[r2SCAN+rVV10] Si(OEt)4 adsorbed on hydroxylated hexagonal La2O3(0001), with 10.0 OH per nm², coverage 0.83 per nm², intact (remark: one of several forms of this termination; the surface is metastable, as it has a lower form): length of the shortest adsorbate-to-surface O-La bond = 2.98 Å, length of the shortest adsorbate-to-surface Si-O bond = 1.72 Å, shortest O-H···O hydrogen bond length, from surface H to acceptor O = 1.85 Å, largest adsorption-induced change in Si-O bond length = 0.164 Å, largest adsorption-induced change in C-O bond length = -0.019 Å